Relaxed structures from a DFT study of Cl substituting for Al at the coincidence interface of IrAl(110) with O-terminated α-quartz SiO2(0001)

They can include metastable forms and reference structures, such as a clean host or a free molecule. Learned potentials proposed many of the starting structures, and made any amorphous part.

A slab (Al63Ir63O72Si30), relaxed in r2SCAN with the first 38 atoms held:
228
Lattice="0 8.4671 0 -14.9678 0 0 0 0 37.18" pbc="T T F"
Si -12.215 1.579 15.008
Si -9.733 5.807 15.061
Si -14.733 5.739 15.227
Si -7.29 1.727 15.259
Si -2.18 1.705 15.303
Si -4.706 5.992 15.285
O -13.592 0.952 15.493
O -0.994 4.904 15.822
O -10.976 5.304 15.922
O -5.91 1.82 16.134
O -8.476 5.984 16.102
O -3.346 6.146 16.165
O -8.473 1.477 16.342
O -11.264 1.665 16.34
O -3.3 1.253 16.43
O -0.937 1.65 16.403
O -5.817 5.534 16.43
O -13.713 5.913 16.502
Al -14.182 0.908 17.114
Al -2.096 5.154 17.146
Al -4.886 0.878 17.309
Al -7.585 5.045 17.321
Al -10.785 0.637 17.728
Al -10.874 5.057 17.655
Al -1.925 0.715 17.847
Al -7.863 0.76 17.882
Al -13.788 4.834 17.921
Ir -12.205 2.905 18.034
Al -4.857 4.988 17.969
Ir -9.213 7.127 18.039
Ir -6.293 2.949 18.109
Ir -0.476 2.998 18.096
Ir -9.199 3.079 18.081
Ir -3.297 3.081 18.127
Ir -3.395 7.19 18.108
Ir -12.468 7.272 18.088
Ir -6.241 7.305 18.103
Ir -0.278 7.27 18.103
O -8.781 2.974 6.513
O -11.353 7.248 6.541
O -6.067 7.253 6.509
O -13.936 2.919 6.643
O -3.565 3.073 6.629
O -1.347 7.323 6.622
O -7.073 6.506 7.529
O -4.604 2.252 7.553
O -2.261 6.453 7.628
O -9.659 2.241 7.653
O -12.175 6.412 7.651
O -14.808 2.135 7.751
Si -8.687 3.488 8.042
Si -11.266 7.686 8.096
Si -6.128 7.721 8.054
Si -13.861 3.385 8.191
Si -3.713 3.451 8.193
Si -1.349 7.673 8.2
O -6.767 0.64 8.502
O -9.305 4.875 8.513
O -11.972 0.533 8.648
O -14.521 4.744 8.695
O -4.415 4.794 8.685
O -2.05 0.512 8.783
O -7.416 3.154 8.98
O -9.956 7.383 8.992
O -12.586 3.055 9.121
O -4.961 7.351 9.107
O -0.111 7.291 9.161
O -2.581 3.055 9.274
Si -6.923 1.762 9.643
Si -9.428 6.003 9.655
Si -12.033 1.68 9.777
Si -14.526 5.913 9.803
Si -4.47 5.968 9.784
Si -2.073 1.656 9.913
O -10.567 1.951 10.395
O -5.519 2.03 10.407
O -13.041 6.185 10.371
O -3.015 6.21 10.446
O -7.997 6.261 10.37
O -0.611 1.887 10.552
O -8.015 1.251 10.713
O -10.501 5.493 10.752
O -13.056 1.2 10.941
O -0.55 5.466 11.014
O -5.511 5.554 10.952
O -3.108 1.205 11.082
Si -9.446 1.414 11.432
Si -11.938 5.698 11.454
Si -7.005 5.727 11.534
Si -4.592 1.52 11.634
Si -2.017 5.738 11.63
Si -14.477 1.465 11.661
O -9.86 8.439 12.019
O -12.393 4.292 12.091
O -7.499 4.296 12.092
O -5.234 0.204 12.308
O -2.584 4.402 12.34
O -14.947 0.127 12.433
O -9.313 2.477 12.639
O -11.836 6.822 12.607
O -14.353 2.67 12.728
O -1.958 6.9 12.748
O -4.508 2.662 12.777
O -6.985 6.781 12.766
Si -10.816 7.914 13.217
Si -8.435 3.673 13.255
Si -13.299 3.752 13.313
Si -6.14 7.971 13.446
Si -3.547 3.757 13.459
Si -0.987 7.941 13.508
O -11.606 0.706 13.804
O -9.401 4.805 13.838
O -14.097 4.981 13.963
O -7.146 0.541 14.16
O -1.943 0.604 14.17
O -4.498 4.86 14.161
O -12.37 3.078 14.432
O -9.951 7.267 14.402
O -7.511 3.117 14.465
O -2.626 3.065 14.601
O -5.147 7.372 14.591
O -0.201 7.2 14.694
Al -13.788 2.796 19.976
Al -10.786 2.824 20.024
Al -10.814 7.047 19.961
Al -1.824 7.049 20.03
Ir -12.287 0.705 20.075
Ir -9.325 0.697 20.051
Ir -6.334 0.719 20.112
Ir -3.339 0.71 20.08
Ir -0.349 0.745 20.087
Al -7.812 2.835 20.065
Al -4.823 2.811 20.083
Al -1.851 2.845 20.112
Ir -12.309 4.933 20.051
Ir -9.327 4.95 20.083
Ir -6.336 4.948 20.097
Ir -0.328 4.939 20.076
Ir -3.325 4.968 20.133
Al -7.813 7.041 20.06
Al -13.822 7.072 20.099
Al -4.831 7.073 20.113
Al -13.792 0.721 22.127
Al -10.828 0.711 22.132
Al -7.831 0.71 22.145
Al -1.841 0.716 22.13
Al -13.818 4.943 22.123
Al -10.802 4.947 22.131
Al -4.829 0.713 22.161
Ir -12.309 2.834 22.168
Ir -9.318 2.812 22.187
Ir -6.332 2.829 22.211
Ir -3.339 2.831 22.202
Ir -0.327 2.823 22.191
Al -7.836 4.951 22.159
Al -4.835 4.951 22.16
Al -1.822 4.952 22.163
Ir -12.301 7.045 22.172
Ir -9.331 7.067 22.188
Ir -6.334 7.055 22.21
Ir -3.325 7.057 22.212
Ir -0.344 7.072 22.183
Ir -12.307 0.707 24.265
Ir -9.326 0.709 24.29
Ir -6.337 0.698 24.28
Ir -3.33 0.695 24.257
Ir -0.327 0.702 24.254
Al -13.807 2.828 24.291
Al -10.822 2.825 24.282
Al -7.815 2.831 24.309
Al -4.826 2.825 24.304
Al -1.83 2.82 24.289
Ir -12.311 4.939 24.258
Ir -9.32 4.939 24.286
Ir -6.325 4.95 24.305
Ir -3.33 4.93 24.289
Ir -0.338 4.945 24.27
Al -13.805 7.059 24.265
Al -10.827 7.064 24.304
Al -7.839 7.058 24.303
Al -4.816 7.052 24.313
Al -1.829 7.056 24.319
Ir -0.336 2.824 26.348
Al -13.818 0.724 26.396
Al -10.827 0.71 26.444
Al -7.82 0.716 26.415
Al -4.855 0.695 26.375
Al -1.781 0.688 26.373
Ir -3.324 2.746 26.358
Ir -12.294 2.816 26.363
Ir -9.321 2.83 26.385
Ir -6.323 2.829 26.378
Al -13.807 4.933 26.386
Al -7.82 4.943 26.448
Al -1.879 4.934 26.433
Al -10.832 4.956 26.385
Ir -12.344 7.079 26.373
Ir -9.332 7.067 26.396
Ir -6.342 7.055 26.392
Ir -3.327 7.07 26.376
Ir -0.295 7.056 26.369
Al -4.775 4.924 26.452
Ir -3.316 0.632 28.383
Ir -12.342 4.889 28.414
Ir -0.322 4.906 28.405
Ir -9.33 0.726 28.508
Ir -6.265 0.748 28.473
Ir -12.331 0.81 28.497
Ir -0.363 0.819 28.472
Ir -9.33 4.977 28.492
Ir -6.321 4.986 28.509
Al -13.845 2.837 28.609
Al -7.783 2.79 28.551
Al -10.812 2.908 28.571
Ir -3.331 5.229 28.552
Al -10.959 7.014 28.567
Al -4.918 7.115 28.647
Al -7.811 7.163 28.576
Al -1.604 7.098 28.651
Ir -4.66 2.946 28.763
Ir -1.999 2.949 28.752
Ir -13.832 7.141 28.838
Al -10.841 0.729 30.373
Al -4.74 1.18 30.423
Al -1.894 1.194 30.429
Al -7.855 4.979 30.372
Al -13.796 5.349 30.364
Al -3.317 3.643 30.678

A slab (Al62ClIr63O72Si30), relaxed in r2SCAN with the first 38 atoms held:
228
Lattice="0 8.4671 0 -14.9678 0 0 0 0 37.18" pbc="T T F"
Si -12.215 1.579 15.008
Si -9.733 5.807 15.061
Si -14.733 5.739 15.227
Si -7.29 1.727 15.259
Si -2.18 1.705 15.303
Si -4.706 5.992 15.285
O -13.592 0.952 15.493
O -0.994 4.904 15.822
O -10.976 5.304 15.922
O -5.91 1.82 16.134
O -8.476 5.984 16.102
O -3.346 6.146 16.165
O -8.473 1.477 16.342
O -11.264 1.665 16.34
O -3.3 1.253 16.43
O -0.937 1.65 16.403
O -5.817 5.534 16.43
O -13.713 5.913 16.502
Al -14.182 0.908 17.114
Al -2.096 5.154 17.146
Al -4.886 0.878 17.309
Al -7.585 5.045 17.321
Al -10.785 0.637 17.728
Al -10.874 5.057 17.655
Al -1.925 0.715 17.847
Al -7.863 0.76 17.882
Al -13.788 4.834 17.921
Ir -12.205 2.905 18.034
Al -4.857 4.988 17.969
Ir -9.213 7.127 18.039
Ir -6.293 2.949 18.109
Ir -0.476 2.998 18.096
Ir -9.199 3.079 18.081
Ir -3.297 3.081 18.127
Ir -3.395 7.19 18.108
Ir -12.468 7.272 18.088
Ir -6.241 7.305 18.103
Ir -0.278 7.27 18.103
O -8.785 2.972 6.513
O -11.353 7.249 6.541
O -6.07 7.25 6.508
O -13.943 2.914 6.645
O -3.563 3.072 6.628
O -1.345 7.323 6.619
O -7.074 6.503 7.529
O -4.603 2.249 7.55
O -12.174 6.409 7.649
O -2.259 6.452 7.625
O -9.66 2.237 7.654
O -14.811 2.132 7.757
Si -8.688 3.484 8.043
Si -11.265 7.683 8.096
Si -6.128 7.717 8.054
Si -13.861 3.381 8.191
Si -3.712 3.448 8.193
Si -1.346 7.671 8.198
O -6.767 0.636 8.502
O -9.306 4.87 8.517
O -11.973 0.527 8.653
O -14.52 4.74 8.697
O -4.416 4.789 8.687
O -2.049 0.508 8.784
O -7.415 3.151 8.979
O -9.954 7.38 8.991
O -12.584 3.052 9.118
O -4.961 7.347 9.105
O -0.108 7.289 9.158
O -2.58 3.052 9.274
Si -6.921 1.76 9.642
Si -9.426 6.001 9.656
Si -12.031 1.679 9.777
Si -14.522 5.912 9.803
Si -4.468 5.965 9.783
Si -2.072 1.652 9.912
O -10.563 1.951 10.393
O -5.516 2.027 10.405
O -13.037 6.184 10.369
O -3.012 6.207 10.443
O -7.994 6.26 10.368
O -0.61 1.883 10.551
O -8.013 1.249 10.715
O -10.498 5.494 10.756
O -13.053 1.203 10.944
O -0.546 5.468 11.014
O -5.508 5.553 10.954
O -3.106 1.202 11.083
Si -9.444 1.413 11.431
Si -11.936 5.699 11.454
Si -7.003 5.727 11.534
Si -4.59 1.52 11.633
Si -2.014 5.739 11.629
Si -14.475 1.466 11.662
O -9.861 8.438 12.018
O -12.392 4.292 12.091
O -7.498 4.297 12.092
O -5.232 0.206 12.311
O -2.579 4.404 12.344
O -14.942 0.129 12.436
O -9.312 2.476 12.639
O -11.837 6.823 12.607
O -14.355 2.673 12.727
O -1.957 6.904 12.743
O -4.506 2.666 12.773
O -6.984 6.782 12.765
Si -10.816 7.914 13.217
Si -8.434 3.673 13.255
Si -13.299 3.753 13.312
Si -6.14 7.972 13.447
Si -3.546 3.759 13.459
Si -0.986 7.942 13.508
O -11.605 0.706 13.804
O -9.402 4.804 13.839
O -14.095 4.983 13.962
O -7.146 0.54 14.161
O -1.944 0.604 14.17
O -4.499 4.86 14.161
O -12.371 3.078 14.432
O -9.95 7.266 14.4
O -7.51 3.117 14.465
O -2.626 3.065 14.602
O -5.148 7.372 14.591
O -0.203 7.2 14.694
Ir -9.325 0.695 20.046
Al -13.789 2.795 19.976
Al -10.788 2.823 20.022
Ir -12.312 4.934 20.047
Al -10.815 7.046 19.96
Al -1.824 7.049 20.033
Ir -12.29 0.703 20.073
Ir -6.331 0.719 20.11
Ir -3.338 0.71 20.084
Ir -0.353 0.745 20.089
Al -7.811 2.835 20.064
Al -4.822 2.811 20.084
Al -1.851 2.845 20.115
Ir -9.327 4.949 20.076
Ir -6.333 4.947 20.096
Ir -0.329 4.938 20.078
Ir -3.324 4.967 20.134
Al -7.812 7.04 20.058
Al -13.825 7.071 20.1
Al -4.829 7.073 20.114
Al -13.796 0.721 22.126
Al -10.83 0.71 22.126
Al -7.829 0.71 22.14
Al -1.84 0.716 22.139
Al -13.819 4.943 22.127
Al -10.805 4.947 22.123
Al -4.83 0.713 22.166
Ir -12.313 2.833 22.16
Ir -9.318 2.812 22.173
Ir -6.332 2.829 22.209
Ir -3.34 2.831 22.205
Ir -0.329 2.823 22.196
Al -7.837 4.95 22.154
Al -4.834 4.951 22.163
Al -1.822 4.952 22.17
Ir -12.305 7.046 22.166
Ir -9.33 7.066 22.176
Ir -6.333 7.055 22.207
Ir -3.325 7.056 22.216
Ir -0.345 7.071 22.188
Ir -12.31 4.939 24.245
Ir -12.312 0.706 24.256
Ir -9.327 0.71 24.269
Ir -6.345 0.697 24.277
Ir -3.331 0.696 24.261
Ir -0.322 0.703 24.266
Al -13.806 2.831 24.298
Al -10.825 2.825 24.27
Al -7.82 2.83 24.308
Al -4.831 2.824 24.307
Al -1.83 2.821 24.298
Ir -9.323 4.934 24.26
Ir -6.327 4.95 24.3
Ir -3.331 4.929 24.297
Ir -0.34 4.947 24.278
Al -13.801 7.056 24.273
Al -10.827 7.06 24.289
Al -7.843 7.057 24.297
Al -4.821 7.053 24.318
Al -1.83 7.056 24.329
Ir -12.289 2.842 26.344
Al -13.785 0.725 26.418
Al -10.827 0.707 26.39
Al -7.86 0.717 26.43
Al -4.868 0.694 26.377
Al -1.783 0.689 26.379
Ir -3.334 2.743 26.369
Ir -6.33 2.828 26.371
Ir -0.337 2.828 26.357
Ir -9.333 2.852 26.358
Al -13.8 4.932 26.397
Al -7.828 4.942 26.442
Al -1.878 4.936 26.448
Al -10.822 4.953 26.397
Ir -12.33 7.049 26.361
Ir -9.338 7.039 26.361
Ir -6.354 7.061 26.386
Ir -3.333 7.071 26.379
Ir -0.29 7.057 26.378
Al -4.784 4.927 26.459
Ir -3.329 0.623 28.388
Ir -9.4 0.728 28.411
Ir -12.267 0.807 28.408
Ir -12.315 4.882 28.425
Ir -0.312 4.914 28.425
Ir -6.285 0.754 28.465
Ir -0.368 0.823 28.466
Ir -9.309 4.977 28.495
Ir -6.349 4.978 28.493
Al -13.801 2.82 28.597
Al -7.834 2.783 28.55
Ir -3.335 5.244 28.559
Al -7.861 7.172 28.577
Al -10.789 2.877 28.7
Ir -2.004 2.956 28.748
Al -10.942 7.053 28.668
Al -4.967 7.105 28.653
Al -1.593 7.101 28.657
Ir -4.677 2.951 28.757
Ir -13.768 7.172 28.8
Al -4.762 1.182 30.413
Al -1.902 1.2 30.42
Al -7.852 4.979 30.413
Al -13.763 5.385 30.354
Al -3.335 3.646 30.671
Cl -7.715 4.963 32.506
